First-principles data

TlCu$_{3}$Se$_{2}$ (C2/m); r2SCAN+rVV10; volume 19.2 Å³/atom